transition-state theory on rev-vdW-DF2//r2SCAN+rVV10 (no better than guessing on published processes) gives the initial uptake of HfCl4 after the inhibitor pyridine (100 Pa; a layer with a one-molecule gap in each cell wherever it stays) on clean Mo(110) vs. amorphous SiO2 with 4.1 OH/nm² (precursor partial pressure 10 Pa) (remark: this method missed its lab check on sticking probabilities; first steps on ideal surfaces, not a film's selectivity; one patch of a glass that a learned potential made; the limits are for a further step that takes 1 s or no time; the slab has a lower form; this approach missed its lab check on selectivity; uptake on Mo(110) is rough) a lower bound on log10 of the ratio of uptake rates, Mo(110) to SiO2, at 150 °C of -8.7, a lower bound on log10 of the ratio of uptake rates, Mo(110) to SiO2, at 250 °C of -10.0, a lower bound on log10 of the ratio of uptake rates, Mo(110) to SiO2, at 350 °C of -10.4, an upper limit of log10 of the uptake rate on Mo(110) over that on SiO2 at 150 °C of 0.1, an upper limit of log10 of the uptake rate on Mo(110) over that on SiO2 at 250 °C of 0.3 and an upper limit of log10 of the uptake rate on Mo(110) over that on SiO2 at 350 °C of 0.6.